Computed values

r2SCAN gives SrBa₂As₂ (P3̄m1, trigonal) a hole mass (harmonic mean over directions) of 0.424 m_e, a shear modulus (Hill average) of 12.80 GPa, a Young's modulus (Hill average) of 34.01 GPa, an elastic constant C11 of 53.09 GPa and an elastic constant C12 of 30.65 GPa.

r2SCAN gives CaB₂S₄ (I4/m, tetragonal) a hole mass (harmonic mean over directions) of 1.073 m_e.

rev-vdW-DF2 gives SnZnS₂ (P6₃mc, hexagonal) (same cell size and shape as SnZnSe₂) a hole mass (harmonic mean over directions) of 0.750 m_e.

LDA gives NiAs-type BaO (at a pressure of 12 GPa) (remark: doubtful) a hole mass (harmonic mean over directions) of 1.017 m_e.

PBEsol gives Sc2In2N3F3 (C2) (remark: doubtful) a hole mass (harmonic mean over directions) of 2.372 m_e.

PBEsol+D3 predicts that C₁₀H₁₂N₄O₅S (P1, triclinic) (remark: doubtful) has a hole mass (harmonic mean over directions) of 4.320 m_e.

MGGAC predicts that BaAg₂C₂O₆ (P3̄, trigonal) (same cell size and shape as PbAg₂C₂O₆) (remark: doubtful) has a hole mass (harmonic mean over directions) of 2.764 m_e.

HSE06+D3(BJ) predicts that CS2 (Cmce) (at 4 GPa) (remark: doubtful) has a hole mass (harmonic mean over directions) of 0.785 m_e.

r²SCAN+D3(BJ)-ATM predicts that C₉H₉ClN₂O₂ (P1̄, triclinic) (+2.4% equibiaxial strain in (001)) has a hole mass (harmonic mean over directions) of 2.748 m_e, an energy relative to the unstrained cell of 0.507 meV/atom and a mean in-plane stress, positive in tension of 0.312 GPa.

mBJ predicts that InGaZnO₄ (R3m, rhombohedral) (remark: doubtful) has a hole mass (harmonic mean over directions) of 1.712 m_e.

vdW-DF-C09 predicts that BaPbHgO₂I₂ (Cm, monoclinic) has a hole mass (harmonic mean over directions) of 1.000 m_e.

r²SCAN+D3(BJ) gives C₆Cl₂N₄S₂ (P2₁/c, monoclinic) (at a pressure of 6 GPa) a hole mass (harmonic mean over directions) of 2.301 m_e.